Task: estimate the r2SCAN result for C1b RhMnSb (elements: metals).
Answer: energy cost of the most favourable interchange of two atoms of different species 1.22 eV

Q: What does LDA give for the ZnAu5 (20-1) surface (space group C2/m, monoclinic)?
A: The surface energy is 1.15 J/m^2.

Task: estimate the r2SCAN result for RuB2 (space group P63/mmc).
Answer: density 7.63 g/cm3, energy relative to competing phases 51 meV/atom, crystal binding energy relative to isolated atoms 6.49 eV per atom and N(EF) 0.46 per eV per atom
When RuB2 (Pmmn) is measured, the density is 7.567 g/cm³ (X-ray).

Q: What does r2SCAN give for TlBO2 (space group R-3c, rhombohedral)?
A: The formation energy per atom is -1.93 eV per atom.

Q: What does r2SCAN give for defect pyrochlore NbTlO3?
A: The density is 7.55 g/cm3, the energy relative to competing phases is 6 meV/atom and the crystal binding energy relative to isolated atoms is 5.71 eV per atom.

Task: estimate the r2SCAN result for Nb8Al7MnO31F (space group Pm, monoclinic) (remark: the magnetic order is undecided).
Answer: magnetization M 0.10 μ_B/atom

Task: estimate the r²SCAN+rVV10 result for RaPt2 (space group P6/mmm).
Answer: density 12.84 g/cm3, energy relative to competing phases -19 meV/atom, crystal binding energy relative to isolated atoms 5.34 eV per atom and N(EF) 0.13 per eV per atom

Task: estimate the a hydrogen-like model (on r²SCAN's band mass) result for interstitial H in Ag2GeO3 (space group P212121) (remark: a hydrogen-like estimate).
Answer: distance of the deepest charge transition level from the closer band edge, calculated with DD-RSH-CAM 0.09 eV and EC − ED of interstitial hydrogen (DD-RSH-CAM) 0.09 eV

Q: What does r2SCAN give for KSbO2 (space group C2/c, monoclinic)?
A: The magnetization M is 0.00 μ_B/atom.

Q: What does r2SCAN give for Ba8O(O2)7 (space group I4mm)?
A: The volume per atom is 17.2 Å3/atom.

Task: estimate the r2SCAN result for V3InO9 (space group C2/c, monoclinic).
Answer: density 3.14 g/cm3, energy relative to competing phases 2 meV/atom and crystal binding energy relative to isolated atoms 5.61 eV per atom

Task: estimate the RPBE result for the Sn10Mn5VSb2 (010) surface (space group F222, orthorhombic).
Answer: DFT-RPBE adsorption energy E_ads of H -0.17 eV

Task: estimate the r2SCAN result for Sc4AsS4 (space group I4/m, tetragonal).
Answer: formation energy per atom -2.01 eV per atom

Q: What does HSE06 give for SrCo2O4 (space group Pmmn)?
A: The calculated band gap Eg is 4.03 eV.

Task: estimate the r2SCAN result for V2Gd2O2Se3 (space group C2/m, monoclinic).
Answer: density 6.91 g/cm3, energy relative to competing phases 67 meV/atom and crystal binding energy relative to isolated atoms 5.66 eV per atom

Q: What does r2SCAN give for Rh2Ga4O9 (space group P-3c1, trigonal)?
A: The volume per atom is 10.0 Å3/atom.

Q: What does r2SCAN give for BeSe (space group R3m, rhombohedral)?
A: The formation energy per atom is -0.93 eV per atom.

Task: estimate the r2SCAN result for HgAuRe2Ti3 (space group Cmmm, orthorhombic).
Answer: magnetization M 0.00 μ_B/atom

Task: estimate the r2SCAN result for Lu3BiB4O12 (space group R3, rhombohedral).
Answer: magnetization M 0.00 μ_B/atom

Task: estimate the r2SCAN result for HfSrF6 (space group Fm-3m, cubic).
Answer: density 3.66 g/cm3, energy relative to competing phases 51 meV/atom and crystal binding energy relative to isolated atoms 5.81 eV per atom

Q: What does PBEsol give for Hf5Ge2B8 (space group P-6m2, hexagonal)?
A: The formation energy per atom is -0.92 eV per atom.

Task: estimate the r²SCAN+rVV10 result for CsAlTaSi2N5 (space group P3).
Answer: density 4.10 g/cm3, energy relative to competing phases 111 meV/atom, crystal binding energy relative to isolated atoms 5.85 eV per atom and N(EF) 0.27 per eV per atom

Task: estimate the r²SCAN+rVV10 result for Zn3BaO4 (space group P2/c, monoclinic).
Answer: magnetization M 0.00 μ_B/atom

Task: estimate the r2SCAN result for cubic antiperovskite Ba3SbN (space group Pm-3m).
Answer: calculated band gap Eg 0.10 eV